Formula, Space group, System, Theory, Remark, Result, expt.
ordered Mg0.5Cd0.5Se, I-42d, -, DFT-HSE06, -, calculated minimum direct band gap 2.57 eV; calculated fundamental gap including spin–orbit effects 2.44 eV, -
Cs2GeSe4Zn, C2, -, DFT-HSE06, -, calculated minimum direct band gap 3.14 eV; calculated fundamental gap including spin–orbit effects 3.07 eV, -
Ba2Sr4C9, C2/m, -, DFT-HSE06, -, calculated minimum direct band gap 1.00 eV; calculated fundamental gap including spin–orbit effects 1.00 eV, -
BeCuInMgTe4, I-4, -, DFT-HSE06, -, calculated minimum direct band gap 1.93 eV; calculated fundamental gap including spin–orbit effects 1.66 eV, -
AsLiSr, Pnma, -, r2SCANh, -, calculated minimum direct band gap 1.94 eV; calculated fundamental gap including spin–orbit effects 1.87 eV; density 4.05 g/cc; energy above the lowest-energy combination of other phases -64 meV per atom, -
Zn2GeO4, I-42d, no spin, r2SCAN+rVV10, -, calculated minimum direct band gap 2.56 eV, "Zn2GeO4 (willemite, R-3): band gap 4.6 eV"
GaNaTe2, I4/mcm, -, DFT-HSE06, -, calculated minimum direct band gap 1.10 eV; calculated fundamental gap including spin–orbit effects 0.83 eV, -
MgNaSb, P4/nmm, -, DFT-HSE06, -, calculated minimum direct band gap 1.71 eV, -
CaMgMo6S8, P1, -, DFT-HSE06, -, calculated minimum direct band gap 2.12 eV; calculated fundamental gap including spin–orbit effects 2.05 eV, -
AlCuS4Zr, P4122, -, DFT-r2SCAN, -, calculated minimum direct band gap 0.44 eV, -
LiCuZnAl2S5, C2221, -, DFT-HSE06, -, calculated minimum direct band gap 3.17 eV; density 3.01 g/cc; energy above the lowest-energy combination of other phases 39 meV per atom, -
Li3BaCaPN4, Cc, -, DFT-r2SCAN, -, calculated minimum direct band gap 3.18 eV, -
Al2BaTe4, I422, -, DFT-HSE06, -, calculated minimum direct band gap 2.46 eV, -
S6Tm3Y, R3, -, DFT-HSE06, 4f levels left out, calculated minimum direct band gap 3.76 eV; calculated fundamental gap including spin–orbit effects 3.42 eV, -
PbBi2S4, P-6, -, DFT-HSE06, -, calculated minimum direct band gap 1.76 eV, -
AgCsHfTe3, P21/m, -, DFT-HSE06, -, calculated minimum direct band gap 0.83 eV, -